1. Mg(NO3)3 (Cc, monoclinic), (1 0 0) facet, top layer O, then N: r2SCAN workfunction 8.02 eV
2. WFe2 (P63/mmc), (0001) surface, ending in W over Fe: r2SCAN workfunction 4.55 eV
3. Ba3CaZn2 (P4mm), (101) surface, ending in Zn over Ba: r2SCAN workfunction 2.77 eV
4. LaIrGe3 (I4mm, tetragonal), (1 0 0) facet, top layer LaIrGe3, then LaIrGe3: r2SCAN workfunction 4.11 eV
5. ScOsGe (P-62m, hexagonal), (11-20) facet, top layer Os, then 2 Sc: r2SCAN workfunction 3.77 eV
6. Zr4Cr4Si7 (I4/mmm, tetragonal), (1 0 0) facet, top layer Si, then 2 Zr: r2SCAN workfunction 4.28 eV
7. SrRu3O12 (R3c), (01-12) surface, ending in O over RuO: r2SCAN workfunction 5.95 eV
8. Hf4AlSi4 (C2/m), (11-2) surface, ending in half a plane of Al over Si: r2SCAN workfunction 4.27 eV
9. Pt2ZnAl2 (P-3m1, trigonal), (01-11) facet, top layer Al, then Pt: r2SCAN workfunction 4.46 eV
10. SmRh3B (Pm-3m), (111) surface, ending in half a plane of B over SmRh3: r2SCAN workfunction 4.37 eV
11. AgMo6Te6 (C2/m), (001) surface, ending in Ag over Te: r²SCAN+rVV10 workfunction 3.91 eV
12. Co3Sn2 (Pnma, orthorhombic), (0 0 1) facet, top layer Sn, then 3 Co: r2SCAN workfunction 4.42 eV